First-principles data

| Crystal | Space group | Method | Formation energy [eV/atom] |
|---|---|---|---|
| Dy3Mg2MoS8 | P-43m | DFT (r2SCAN) | -1.88 |